Computed values

Formula, Space group, Case, Theory, Cell volume per atom [Å³/atom]
trigonal CdSe4Te2Zn5, "P31m, trigonal", -0.8% equibiaxial strain in (0001), PET-MAD-S 1.6+D3(BJ) (machine-learned potential), 24.8